Crystal; Symmetry; System; Functional; Remark; Result
IrCoNiSi6; I4mm, no. 107; biaxial ε∥ = -1.5%, (001) plane; AM05; -; density of states within about 0.2 eV of the Fermi level 0.275 states/eV per atom
Nb3Cl8; -; 2D sheet, fixed Nb3Br8 cell; DFT (PBE); -; computed band gap 0.00 eV
WMoS3Se; P3m1, no. 156; (0001) biaxial strain, ε∥ = +2.4%, ε⊥ = 0; DFT-LDA; -; computed band gap 0.53 eV
Ge5Sn3; P3m1, no. 156; uniaxial strain ε = -2.4% along [0001]; DFT (PBE); doubtful; energy relative to the unstrained cell 5.409 meV/atom